DFT results

At the r²SCAN on r²SCAN+rVV10 geometries level, one triplet O2 molecule in HfO2 glass (lowest-energy site in one cell, centered 2.08 Å from the nearest atom of the pristine glass, shortest O–O contact 2.29 Å) (remark: not checked against measurements; a learned potential made the glass; bonds of the glass change; the search can miss sites where the gas takes an electron or reacts; the gas is partly an ion, which semilocal DFT favours) shows a solution energy (from the free gas, negative if bound) of 1.42 eV. According to DFT-PBEsol, in-plane diffusion of the C interstitial within the (101) twin boundary in C54 TiSi2 (axes labelled shortest to longest as a, b, c) (remark: not checked against measurements) has a segregation energy from the same defect in bulk TiSi2 (negative if bound) of -0.96 eV. At the B3LYP-D4/C-PCM level, the first transition state in the aqueous cleavage of the Si-N bond of Si(NH2)2(OH)-NH2 (a cluster model of silicon nitride) by F⁻ with NH4⁺ (3 further explicit waters, etchant at 1 mol/L, its parts already together, associative path; at this point: Si-F forms) shows a Si-N distance (bond to the leaving group) of 1.872 Å, a magnitude of the imaginary frequency of 141 cm-1, a Si-F distance (forming bond) of 2.312 Å and an angle between the forming bond and the bond to the leaving group of 76 degrees. At the r²SCAN ΔSCF on HSE06 geometries level, a Si atom (bonded to 1 H at 1.76 Å and 3 C at 1.83 to 1.87 Å; bonded to the added H; 6.1 Å into the 4H-SiC from the interface at the Si face (0001) of 4H-SiC) at interstitial H (charge +1; 4.6 Å into the 4H-SiC from the interface at the Si face (0001) of 4H-SiC) in a stack of Al2O3 on 4H-SiC(0001) (remark: atoms' shifts narrowly missed their lab check; one small model of the interface; the frozen core made Si's shifts 12% too large in test molecules) shows a core-level Si 2p binding-energy shift (relative to the same atom without the defect) of 1.11 eV.